Formula; Symmetry; Case; experiment; Theory; Remark; Result
Mn2Ge; P-62m, no. 189; -; -; MACE-MPA-0 (machine-learned potential); doubtful: it relaxed to a cell whose proportions differ from the given one's by over 8%; E_form -0.10 eV/atom
MoW3Co8; P-4m2, no. 115; -; -; r²SCAN; -; E_form 0.08 eV/atom
Fe6Si; R-3m; spins ferromagnetic; -; RPA@PBEsol; doubtful: it includes the strain energy of another functional's geometry; E_form -0.14 eV/atom
ScSiTe3; R-3, no. 148; -; -; CAM-B3LYP; -; theoretical direct band gap 4.394 eV
Al3Cu4; I4/mmm, no. 139; -; Al3Cu4 (monoclinic): band gap 0 eV (metallic, no gap); optPBE-vdW; -; theoretical band gap 0.00 eV
Li3ReO4; Imm2, no. 44; -; -; GGA-PBEsol; doubtful; harmonic average of the effective mass of holes over crystal directions 0.757 m₀
K2Ag2TiS4; C222; C222 order with 100% unlike pairs; -; r²SCAN; -; "unit-cell edge length a 5.937 Å; unit-cell parameter b 12.97 Å; lattice parameter c 5.904 Å; ρ_calc 3.433 g/cm3; avg. NN distance r_NN 2.582 Å"
Hg2Zn4SeTe5; P3m1, no. 156; -; -; PET-OMAD-S+D3(BJ) (machine-learned potential); -; K_0 52 GPa
TaRh; Pmma, no. 51; -; -; SOGGA; -; mean density of states in a window of roughly ±0.4 eV centred on E_F 0.798 states/eV per atom
Sn3Ge3Se5Te; P4mm, no. 99; -; -; HSE; -; theoretical direct band gap 0.545 eV
Mg3Cd2ZnS6; P-4m2, no. 115; -; -; DFT-LDA; -; V/N 22.3 A^3/atom
Ta7Co; Pm-3, no. 200; -; -; GGA-PBEsol; -; K_0 215 GPa
HfWO5; C2/m, no. 12; 86% unlike-species pairs, Cm ordering; -; LAK; doubtful; harmonic average of the effective mass of holes over crystal directions 2.118 m₀
TaIr2; P6422; -; -; rVV10; -; mean density of states in a window of roughly ±0.2 eV centred on E_F 0.931 states/eV per atom
CrTi3C2N2; P-6m2; -; -; MACE-MPA-0 (machine-learned potential); -; V/N 9.9 A^3/atom
CaBNO5; P3121, no. 152; -; -; mTASK; -; harmonic average of the effective mass of holes over crystal directions 1.412 m₀
C2N2S2Se; Pnma, no. 62; under 1 GPa pressure; -; N12; -; electron band mass 0.77 m₀
CoGaO3; P63/mmc, no. 194; -; -; HSE; -; "theoretical direct band gap 4.160 eV; median of the optical transition energies 7.508 eV"
MnNi6Mg; P-6m2, no. 187; -; -; PBEsol+DMFT; -; theoretical band gap 0.00 eV
CaMg2S3; Immm, no. 71; -; -; HSE; -; V/N 19.4 A^3/atom
Ga4PAsSb2; Amm2, no. 38; -; -; HSE; -; theoretical band gap 0.72 eV
In2AsP; P4/mmm, no. 123; +1.5% shear, axes [001] and [110]; -; DFT-LDA; -; mean density of states in a window of roughly ±0.2 eV centred on E_F 0.595 states/eV per atom
Mn3Fe2Ni2; Imm2, no. 44; under 10 GPa pressure; -; MEAM (force field); -; V/N 11.2 A^3/atom
bismuth diselenide (BiSe2); C2/m, no. 12; -; -; DFT-LDA; doubtful; electron band mass 0.18 m₀